DFT results

Compound & Space group & Case & Method & Remark & Result \\
\hline
YNi4Si6 & I-42m & on the lattice of YRu4Si6 & HSE12s & - & near-Fermi-level density of states (DOS, window half-width ≈ 0.4 eV) 0.347 states/eV per atom \\
Co8Pt & I4/mmm & - & EAM (force field) & without LO-TO splitting & maximum zone-center phonon frequency (no LO-TO splitting) 274 1/cm \\